Compound; Case; Theory; Remark; Initial-state indium 1s core-electron binding energy minus its mean value in the film without defects [eV]; Initial-state ΔBE(In 1s) vs. the same atom without the defect [eV]
amorphous In-Ga-Zn oxide (In:Ga:Zn = 2:3:1); "In atom (bonded to 5 O; to 6 O without the defect; 2.53 Å from the defect) at an O vacancy (charge 0; the missing O was bonded to 2 In, 1 Ga and 1 Zn; nearest metals Ga at 1.6 Å, In at 1.7 Å, Zn at 2.1 Å, In at 2.5 Å and In at 3.5 Å)"; DFT-r2SCAN; "not checked against measurements; a learned potential made the glass; with the core hole its sign may differ"; 0.15; 0.26
amorphous phase of In-Ga-Zn-O with 2:1:1 cation stoichiometry; "In atom (bonded to 5 O; 3.77 Å from the defect) at interstitial H (charge -1; as H on metal; nearest metals In at 1.8 Å, Ga at 2.6 Å, Zn at 2.7 Å, Zn at 2.7 Å and In at 2.7 Å)"; DFT-r2SCAN; "not checked against measurements; a learned potential made the glass; usually not the lowest form at this charge; includes a lasting rearrangement of the glass; without the cell's charged background, about 0.2 eV higher per unit of positive charge; with the core hole its sign may differ"; 0.13; -0.10
indium zinc oxide (amorphous, 2 In per 1 Zn); "In atom (bonded to 5 O and 1 H; to 5 O without the defect; 2.09 Å from the defect) at interstitial H (charge -1; as H on metal; nearest metals In at 1.9 Å, In at 2.1 Å, In at 3.6 Å, In at 3.7 Å and In at 3.8 Å)"; DFT-r2SCAN; "not checked against measurements; a learned potential made the glass; usually not the lowest form at this charge; without the cell's charged background, about 0.2 eV higher per unit of positive charge; with the core hole its sign may differ"; 0.15; -0.15
amorphous-phase InGaZnO4; "In atom (bonded to 6 O; 3.61 Å from the defect) at interstitial H (charge +1; as a hydroxyl; nearest metals Ga at 2.6 Å, In at 2.6 Å, Zn at 2.6 Å, Zn at 2.9 Å and Ga at 3.2 Å)"; DFT-r2SCAN; "not checked against measurements; a learned potential made the glass; includes a lasting rearrangement of the glass; without the cell's charged background, about 0.2 eV higher per unit of positive charge; with the core hole its sign may differ"; -0.53; -0.49
amorphous phase of In-Ga-Zn-O with 4:2:3 cation stoichiometry; "In atom (bonded to 5 O; 3.13 Å from the defect) at interstitial H (charge -1; as H on metal; nearest metals Zn at 1.6 Å, In at 1.9 Å, In at 2.4 Å, In at 3.1 Å and In at 3.2 Å)"; DFT-r2SCAN; "not checked against measurements; a learned potential made the glass; usually not the lowest form at this charge; includes a lasting rearrangement of the glass; without the cell's charged background, about 0.2 eV higher per unit of positive charge; with the core hole its sign may differ"; 0.24; 0.04
indium zinc oxide (amorphous, 5 In per 1 Zn); "In atom (bonded to 4 O; to 5 O without the defect; 3.55 Å from the defect) at interstitial H (charge -1; as a hydroxyl; nearest metals Zn at 2.4 Å, Zn at 2.5 Å, In at 2.7 Å, In at 2.7 Å and In at 3.5 Å)"; DFT-r2SCAN; "not checked against measurements; a learned potential made the glass; it may ionize in a larger cell; metals trap two of the electrons, and in HSE06 such forms are almost never as stable as charge +1; includes a lasting rearrangement of the glass; without the cell's charged background, about 0.2 eV higher per unit of positive charge; with the core hole its sign may differ"; -0.20; 0.32
indium gallium oxide (amorphous, 3 In per 1 Ga); "In atom (bonded to 6 O; 3.24 Å from the defect) at interstitial H (charge +1; as a hydroxyl; nearest metals In at 2.5 Å, In at 2.7 Å, In at 2.7 Å, Ga at 2.8 Å and Ga at 2.9 Å)"; DFT-r2SCAN; "not checked against measurements; a learned potential made the glass; includes a lasting rearrangement of the glass; without the cell's charged background, about 0.2 eV higher per unit of positive charge; with the core hole its sign may differ"; -0.44; 0.06
amorphous In-Ga-Zn oxide (In:Ga:Zn = 1:2:1); "In atom (neighbours O at 2.06, 2.09, 2.12, 2.17 and 2.37 Å; nearest metal Zn at 2.86 Å; 3.92 Å from the defect) at an O vacancy (charge +2; the missing O was bonded to 1 In and 2 Ga; nearest metals In at 1.8 Å, Ga at 1.9 Å, Ga at 2.2 Å, Ga at 3.5 Å and Zn at 3.7 Å)"; DFT-r2SCAN; "not checked against measurements; a learned potential made the glass; includes a lasting rearrangement of the glass; without the cell's charged background, about 0.2 eV higher per unit of positive charge; with the core hole its sign may differ"; -0.10; -0.21